Simulation summary

1. Ru3HgC (Pm-3m), -1% uniaxial strain along [110]: r²SCAN (remark: doubtful) magnetic moment per atom 0.44 μB per atom
2. CdMnSeTe (Cm), -1.5% uniaxial strain along [100]: HSE06 magnetic moment per atom 0.00 μB per atom
3. La2CoHfO6 (Fm-3m): HSE06 (remark: not the ground state) magnetic moment per atom 0.30 μB per atom
4. Eu2AgGa10Si2 (P4/nbm): PBE+U magnetic moment per atom 0.00 μB per atom
5. hexagonal As1 Fe1 (P63/mmc, No. 194): r²SCAN magnetic moment per atom 0.72 μB per atom
6. NaEuZn2 (P4/mmm), at 1.5 GPa: WC magnetic moment per atom 0.00 μB per atom
7. orthorhombic Co3 Fe1 Mn2 Ni6 (Pmm2, No. 25): PBEsol magnetic moment per atom 1.40 μB per atom
8. monoclinic Fe1 Ni2 Pt1 (P2/m, No. 10): WC magnetic moment per atom 1.16 μB per atom